Computed values

HSE06 run on monoclinic hafnium(IV) oxide, Li replacing Hf, net magnetization 1 μB (q = -2), 0 μB (q = -3) (remark: one charge is never the lowest (negative U); such values missed their lab check) finished: effective phonon energy (charge -2, along the -2/-3 configuration coordinate) = 31 meV, relaxation energy (charge -3, from the geometry of charge -2) = 1.50 eV, Huang Rhys factor (charge -3, from the geometry of charge -2) = 38, effective phonon energy (charge -3, along the -2/-3 configuration coordinate) = 35 meV, emission width at 0 K (electron capture at charge -2) = 0.58 eV
HISS run on alpha-quartz silicon(IV) oxide [No. 154], interstitial H neighboring interstitial F, total magnetic moment 1 μB for q = +1 and 0 μB for q = 0, metastable configuration at q = 0 (remark: such values missed their lab check) finished: effective phonon energy (charge +1, along the +1/0 configuration coordinate) = 50 meV, relaxation energy (charge 0, from the geometry of charge +1) = 2.16 eV, Huang Rhys factor (charge 0, from the geometry of charge +1) = 34, effective phonon energy (charge 0, along the +1/0 configuration coordinate) = 58 meV, emission width at 0 K (electron capture at charge +1) = 0.88 eV
r2SCAN run on β-Si3N4 [P63/m], Ag on Si's site, net spin 3 μB at charge 0 and 2 μB at charge -1 (remark: such values missed their lab check) finished: effective phonon energy (charge 0, along the 0/-1 configuration coordinate) = 30 meV, relaxation energy (charge -1, from the geometry of charge 0) = 0.54 eV, Huang Rhys factor (charge -1, from the geometry of charge 0) = 12, effective phonon energy (charge -1, along the 0/-1 configuration coordinate) = 32 meV, emission width at 0 K (electron capture at charge 0) = 0.46 eV
HISS run on monoclinic ZrO2 [P21/c], Li on Zr's site, net spin 0 μB at charge -1 and 1 μB at charge -2 (remark: one charge is never the lowest (negative U); one vibration describes it poorly; such values missed their lab check) finished: effective phonon energy (charge -1, along the -1/-2 configuration coordinate) = 109 meV, effective phonon energy (charge -2, along the -1/-2 configuration coordinate) = 40 meV